Calculated properties

amorphous InGaZnO4 (cooled at 3 K/ps), O vacancy (charge +1; the missing O was bonded to 1 In, 1 Ga and 1 Zn; nearest metals In at 2.0 Å, Zn at 2.0 Å, Ga at 2.6 Å, Ga at 3.2 Å and In at 3.8 Å) by HSE06 on r2SCAN geometries (remark: not checked against measurements; a learned potential made the glass; it may ionize in a larger cell; this form is never the stable one in HSE06) → rms EPR linewidth ΔB_rms (whole pattern, In, Ga and H hyperfine structure) 592.8 mT, standard deviation of the full EPR spectrum due to In, Ga and H hyperfine splittings excluding the largest-contributing nucleus 19.9 mT, normalized participation ratio of the spin density (~170-atom cell) 0.024